Computed values

Crystal, Symmetry, System, Method, Volume [Å³ per atom]
In₃P₂As, "P3m1, #156", -, AM05, 26
TiZrO4, P-4m2, -, PBE, 11
GaIn₄PSb₄, "Cm, #8", biaxially strained by +1% in the (010) plane, r²SCAN, 32
GaNbS4, P2/m, -1.5% biaxial strain in the (100) plane, PET-OMAD-S+D3(BJ) (machine-learned potential), 18
InBSb₂, "R3m, #160", -, r²SCAN, 26
Bi₃SbTe₆, "Pm, #6", -, rev-vdW-DF2, 34
Cd₂SrPAs, "P4mm, #99", -, r²SCAN, 28
Ag₅In₃O₄, "Cm, #8", 5 GPa, PBEsol, 17
GaCuSSe, "I2₁2₁2₁, #24", -, PBE, 21
AlGaIn₂Se₆, "P-6m2, #187", 1.5 GPa, PET-MAD-S 1.6+D3(BJ) (machine-learned potential), 24
W₃Al, "Fm-3m, #225", -, LAK, 16
GeSi₃, "P3m1, #156", 2 GPa, GFN1-xTB (tight binding), 22